1. gas-phase reaction SbCl2(SH) → SbCl2 + SH: ωB97M-V//PBE0-D3(BJ) (remark: not checked against measurements) bond dissociation enthalpy (BDE) at 298 K 251.3 kJ/mol, ΔrG (298 K, 1 bar) 208 kJ/mol, ΔrG (500 K, 1 bar) 178 kJ/mol, ΔrG (700 K, 1 bar) 148 kJ/mol
2. 4H-SiC, substitutional N impurity at the C site next to a substitutional Mg impurity at the Si site (N_C–Mg_Si), 4H polytype, charge -1, Cs symmetry: RPBE at r²SCAN's lattice mean separation of the defect's nitrogen atom from 3 neighbouring silicon atoms 1.823 Å
3. vanadium on W's site beside a vacancy of Se in free-standing monolayer 2H-WSe2: r²SCAN+rVV10 + spin-orbit coupling (remark: a carrier spreads over the cell; such values missed their lab check) acceptor level (0/-) above Ev 0.36 eV, acceptor level (0/-) below Ec 1.06 eV, vacuum-aligned ε(0/-1) -4.73 eV
4. reaction Ru(EtCp)* → Ru(cyclo[C(CHCH3)CHCHCHCH])* + H* on Ru(0001): harmonic transition-state theory on RPBE//rev-vdW-DF2 log10 of the rate constant of the forward reaction in s⁻¹ at 200 °C 2.3, log10 of the rate constant of the forward reaction in s⁻¹ at 300 °C 4.0, log10 of the rate constant of the forward reaction in s⁻¹ at 400 °C 5.3, log10(k_rev/s⁻¹) at 300 °C, per site at unit coverages 11.4
5. reaction Rh(CH3CH(CH2)CH3)(PF3)2* → Rh(CH3C(CH2)CH3)(PF3)2* + H* on Al/Rh-terminated RhAl(110): harmonic transition-state theory on r²SCAN+rVV10//rev-vdW-DF2 (remark: the same calculation in rev-vdW-DF2 missed its lab check on barriers; further bonds break past the saddle) log10 of the rate constant of the forward reaction in s⁻¹ at 200 °C 8.9, log10 of the rate constant of the forward reaction in s⁻¹ at 300 °C 9.7, log10 of the rate constant of the forward reaction in s⁻¹ at 400 °C 10.4
6. amorphous SiO2 with 4.1 OH per nm², MoO2Cl2 adsorbed on a full inhibitor layer of butanoic acid (bound by nPrCOOH + OH* → C4H7O2* + H2O; 3.4 per nm²), less one molecule per cell,, 1.45 nm² cell, gas at 10 Pa: transition-state theory on rev-vdW-DF2//r²SCAN+rVV10 (remark: not checked against measurements; one patch of a glass that a learned potential made; the slab has a lower form; with estimated vibrations) log10 of the fractional coverage of physisorbed or chemisorbed intact molecules in equilibrium with the gas at 400 °C, not counting reactions -9.1
7. a-InGaZnO (In:Ga:Zn = 3:1:2), In atom (bonded to 6 O; 2.77 Å from the defect) at interstitial H (charge -1; as a hydroxyl; nearest metals In at 2.3 Å, In at 2.4 Å, In at 2.4 Å, In at 2.8 Å and In at 2.9 Å): HSE06 on r²SCAN geometries (remark: such values missed their lab check, which had only other elements; a learned potential made the glass; it may ionize in a larger cell; metals trap two of the electrons, and in HSE06 such forms are almost never as stable as charge +1) C_Q (e²qQ/h) of ¹¹⁵In -174 MHz
8. H adatom on Rh(111) already carrying 9.9 Si atoms/nm², 1.01 nm² cell: r²SCAN+rVV10//rev-vdW-DF2 (remark: the same calculation in rev-vdW-DF2 missed its lab check on clean surfaces; the slab's lower magnetic state isn't used) ΔE_form, H2(g) reference -0.65 eV, change in E_ads with respect to the pristine surface (positive = less strongly bound) -0.02 eV
9. gas-phase unimolecular decomposition of the SiOCl cation to SiCl + O⁺: ωB97M-V//ωB97X-D3(BJ) (remark: not checked against measurements) ΔE_diss(0 K) 10.06 eV
10. second transition state of Ge-Si bond breaking during aqueous etching of SiGe with HF (modeled by the Ge(SiH3)(OH)2-SiH3 cluster), 3 further explicit waters, etchant at 1 mol/L, associative path; at this point: Ge-Si breaks: ωB97M-V/SMD//B3LYP-D4 WBI of the Ge–Si bond to the leaving group 0.09, central Ge atomic charge (IAO) 1.35 e, q_IAO(leaving Si) -0.26 e
11. W(110) (clean surface), surface W atom (bonded to 10 W, and to Cl of the adsorbate; 0.1 Å above the adsorbate-free surface's top heavy atom) beside intact adsorbed HCl, coverage 0.88 per nm²: r²SCAN on r²SCAN+rVV10 geometries (remark: at best metastable, as a reacted form is lower) ground-state partial charge on W from Bader analysis 0.08 e, Bader charge of W with the core hole (hole charge included) -0.48 e
12. GaAs (F-43m), (111) ESF, repeated every 52 Å: HSE06 on r²SCAN geometries calculated band gap of the unfaulted crystal 1.354 eV
13. amorphous In-Ga-Zn oxide (In:Ga:Zn = 1:1:2), Zn atom (bonded to 4 O; 3.56 Å from the defect) at interstitial H (charge -1; as H on metal; nearest metals Zn at 1.7 Å, In at 1.9 Å, Ga at 2.9 Å, Zn at 3.4 Å and Zn at 3.5 Å): DFT-r2SCAN (remark: such values missed their lab check; a learned potential made the glass; usually not the lowest form at this charge) ⁶⁷Zn quadrupole coupling constant (C_Q) -20.1 MHz, quadrupolar asymmetry parameter ηQ 0.47
14. an O vacancy near the interface of amorphous Al2O3 on amorphous SiO2, 5.2 Å into the amorphous Al2O3 from interface 1, at a site bonded to 4 Al: TASK (remark: one site in one model; a nearby site is lower; a lower state of another sort isn't counted; includes a wider rearrangement of the stack; not converged with the cell's size; a lower structure may be missing; the same calculation in HSE06 missed its lab check) disproportionation energy U_eff for 2 D^q → D^(q+1) + D^(q−1), q = +1 -0.76 eV
15. α-Ti2Be17, r2SCAN structure: PBEsol + Boltzmann transport with a constant mean free path (remark: the same calculation in r2SCAN missed its lab check) ordinary RH at 295 K (H ∥ a, low-field limit, negative if electron-like) 3.23 ×10⁻¹⁰ m³/C, normal Hall coefficient at 295 K in a weak magnetic field parallel to c (negative for n-type conduction) 1.47 ×10⁻¹⁰ m³/C, ordinary Hall coefficient R0 in the weak-field limit at 295 K, averaged over directions (negative for electron-like carriers) 2.64 ×10⁻¹⁰ m³/C
16. unsupported (111) nanosheet comprising 5 cationic layers of c-HfO2 (Fm-3m), at +1.5% biaxial strain, bare, held to its symmetry: r²SCAN+rVV10 (remark: not checked against measurements; keeps its phase only while its symmetry is held) specific surface energy (mean of both faces, relative to the equally strained crystal) 1.5 J/m², energy with respect to strain-free monoclinic bulk (P21/c) 637.3 meV per cation, excess energy over the most stable geometry identified for the same slab 82 meV per cation, absolute difference in E_vac between the top and bottom surfaces 0.00 eV